compound, case, theory, remark, result
amorphous indium gallium oxide with an atomic In:Ga ratio of 3:1, "In atom (with a share of the trapped electrons; neighbours O at 2.15, 2.21, 2.32, 2.44 and 2.62 Å; nearest metal Ga at 2.66 Å; 1.79 Å from the defect) at an O vacancy (charge 0; the missing O was bonded to 3 In and 1 Ga; nearest metals Ga at 1.5 Å, In at 1.8 Å, In at 2.4 Å, In at 3.3 Å and Ga at 3.3 Å)", DFT (r2SCAN), "such values missed their lab check, which had only other elements; a learned potential made the glass; the sign means little, as η is near 1", quadrupole coupling C_Q of ¹¹⁵In 245 MHz; field-gradient asymmetry η 0.99
amorphous indium gallium oxide with an atomic In:Ga ratio of 2:1, "In atom (bonded to 5 O; 2.90 Å from the defect) at interstitial H (charge +1; as a hydroxyl; nearest metals Ga at 2.5 Å, Ga at 2.6 Å, In at 2.7 Å, In at 2.8 Å and In at 2.9 Å)", LAK on r2SCAN geometries, "such values missed their lab check, which had only other elements; a learned potential made the glass", quadrupole coupling C_Q of ¹¹⁵In 266 MHz
amorphous InGaZnO_x (In/Ga/Zn molar ratio 3/1/2), "In atom (bonded to 5 O; to 4 O without the defect; 3.99 Å from the defect) at an O vacancy holding one H (charge -1; as H on metal; the missing O was bonded to 3 In and 1 Zn; nearest metals Zn at 1.7 Å, In at 2.1 Å, In at 2.4 Å, In at 2.5 Å and In at 3.5 Å)", DFT (r2SCAN), "such values missed their lab check, which had only other elements; a learned potential made the glass; it may ionize in a larger cell; metals trap two of the electrons, and in HSE06 such forms are almost never as stable as charge +1", quadrupole coupling C_Q of ¹¹⁵In -207 MHz; field-gradient asymmetry η 0.51
reduced-density amorphous InGaZnO₄ (ρ = 5.53 g cm⁻³), "In atom (neighbours O at 2.03, 2.11, 2.12, 2.28 and 2.32 Å; nearest metal Ga at 2.98 Å; 2.58 Å from the defect) at an O vacancy (charge +2; the missing O was bonded to 2 In and 2 Zn; nearest metals In at 2.0 Å, Zn at 2.5 Å, In at 2.6 Å, Zn at 3.1 Å and Zn at 3.3 Å)", HSE06 on r2SCAN geometries, "such values missed their lab check, which had only other elements; a learned potential made the glass; includes a lasting rearrangement of the glass", quadrupole coupling C_Q of ¹¹⁵In 474 MHz; field-gradient asymmetry η 0.07
amorphous indium zinc oxide with an atomic In:Zn ratio of 5:1, "In atom (bonded to 5 O; 3.12 Å from the defect) at interstitial H (charge -1; as H on metal; nearest metals In at 2.0 Å, In at 2.0 Å, In at 2.7 Å, In at 3.1 Å and In at 3.2 Å)", DFT (r2SCAN), "such values missed their lab check, which had only other elements; a learned potential made the glass; usually not the lowest form at this charge; includes a lasting rearrangement of the glass", quadrupole coupling C_Q of ¹¹⁵In 169 MHz; field-gradient asymmetry η 0.65
amorphous InGaZnO_x (In/Ga/Zn molar ratio 4/1/1), "In atom (bonded to 6 O at 2.07 to 2.38 Å), non-defective cell, melt-quench realization 4", HSE06 on r2SCAN geometries, "such values missed their lab check, which had only other elements; a learned potential made the glass", quadrupole coupling C_Q of ¹¹⁵In 259 MHz
amorphous InGaZnO_x (In/Ga/Zn molar ratio 5/1/6), "In atom (bonded to 7 O; 3.90 Å from the defect) at an O vacancy (charge 0; the missing O was bonded to 1 In and 3 Zn; nearest metals In at 1.5 Å, Zn at 1.5 Å, Zn at 2.4 Å, Zn at 2.9 Å and In at 3.5 Å)", HSE06 on r2SCAN geometries, "such values missed their lab check, which had only other elements; a learned potential made the glass; it may ionize in a larger cell", quadrupole coupling C_Q of ¹¹⁵In 184 MHz
amorphous InGaZnO_x (In/Ga/Zn molar ratio 4/2/3), "In atom (bonded to 5 O; to 6 O without the defect; 2.46 Å from the defect) at an O vacancy holding two H (charge +2; as one H on metal and a hydroxyl; the missing O was bonded to 1 In, 1 Ga and 2 Zn; nearest metals Ga at 1.8 Å, Zn at 2.1 Å, In at 2.5 Å, Zn at 2.9 Å and Zn at 3.5 Å)", LAK on r2SCAN geometries, "such values missed their lab check, which had only other elements; a learned potential made the glass", quadrupole coupling C_Q of ¹¹⁵In 269 MHz
amorphous InGaZnO_x (In/Ga/Zn molar ratio 3/1/1), "In atom (neighbours O at 2.02, 2.07, 2.10 and 2.10 Å; nearest metal Ga at 3.13 Å; 2.7 Å from the defect) at an O vacancy (charge +2; the missing O was bonded to 3 In; nearest metals In at 2.6 Å, In at 2.6 Å, In at 2.7 Å, In at 3.1 Å and In at 3.5 Å)", LAK on r2SCAN geometries, "such values missed their lab check, which had only other elements; a learned potential made the glass", quadrupole coupling C_Q of ¹¹⁵In 634 MHz; field-gradient asymmetry η 0.32
amorphous In₂O₃, "In atom (bonded to 6 O at 2.10 to 2.30 Å) (the lower in coupling of 2 such), non-defective cell, melt-quench realization 1", r2SCAN with semicore states, "such values missed their lab check, which had only other elements; a learned potential made the glass", quadrupole coupling C_Q of ¹¹⁵In -231 MHz
amorphous In-Ga-Zn oxide (In:Ga:Zn = 5:1:3), "In atom (bonded to 6 O; 3.93 Å from the defect) at an O vacancy (charge +2; the missing O was bonded to 4 In; nearest metals In at 2.2 Å, In at 2.4 Å, In at 2.4 Å, In at 2.4 Å and Zn at 3.6 Å)", DFT (r2SCAN), "such values missed their lab check, which had only other elements; a learned potential made the glass", quadrupole coupling C_Q of ¹¹⁵In 101 MHz; field-gradient asymmetry η 0.40
amorphous InGaZnO_x (In/Ga/Zn molar ratio 2/3/1), "In atom (bonded to 5 O; 3.65 Å from the defect) at interstitial H (charge -1; as H on metal; nearest metals Zn at 1.6 Å, Ga at 1.9 Å, Zn at 2.3 Å, Ga at 2.8 Å and Ga at 3.0 Å)", HSE06 on r2SCAN geometries, "such values missed their lab check, which had only other elements; a learned potential made the glass; usually not the lowest form at this charge", quadrupole coupling C_Q of ¹¹⁵In 188 MHz
amorphous InGaZnO_x (In/Ga/Zn molar ratio 2/1/1), "In atom (bonded to 5 O; 2.70 Å from the defect) at interstitial H (charge +1; as a hydroxyl; nearest metals Zn at 2.5 Å, In at 2.6 Å, In at 2.7 Å, In at 2.9 Å and In at 3.2 Å)", DFT (r2SCAN), "such values missed their lab check, which had only other elements; a learned potential made the glass", quadrupole coupling C_Q of ¹¹⁵In 244 MHz; field-gradient asymmetry η 0.79
amorphous In-Ga-Zn oxide (In:Ga:Zn = 1:3:2), "In atom (bonded to 5 O; 3.58 Å from the defect) at interstitial H (charge -1; as H on metal; nearest metals Zn at 1.7 Å, In at 1.8 Å, Ga at 2.8 Å, In at 3.2 Å and Zn at 3.2 Å)", LAK on r2SCAN geometries, "such values missed their lab check, which had only other elements; a learned potential made the glass; the structure isn't a minimum in HSE06; usually not the lowest form at this charge", quadrupole coupling C_Q of ¹¹⁵In 148 MHz
amorphous InGaZnO_x (In/Ga/Zn molar ratio 10/1/1), "In atom (bonded to 5 O; 3.79 Å from the defect) at an O vacancy holding one H (charge -1; as H on metal; the missing O was bonded to 4 In; nearest metals In at 1.7 Å, In at 1.9 Å, In at 2.2 Å, In at 3.1 Å and In at 3.7 Å)", DFT (r2SCAN), "such values missed their lab check, which had only other elements; a learned potential made the glass; it may ionize in a larger cell; metals trap two of the electrons, and in HSE06 such forms are almost never as stable as charge +1", quadrupole coupling C_Q of ¹¹⁵In 188 MHz; field-gradient asymmetry η 0.60
amorphous indium gallium oxide with an atomic In:Ga ratio of 1:1, "In atom (bonded to 5 O; 3.35 Å from the defect) at an O vacancy holding two H (charge +2; as one H on metal and a hydroxyl; the missing O was bonded to 1 In and 2 Ga; nearest metals In at 2.0 Å, Ga at 2.2 Å, Ga at 2.2 Å, Ga at 3.2 Å and In at 3.3 Å)", LAK on r2SCAN geometries, "such values missed their lab check, which had only other elements; a learned potential made the glass; the structure isn't a minimum in HSE06", quadrupole coupling C_Q of ¹¹⁵In -228 MHz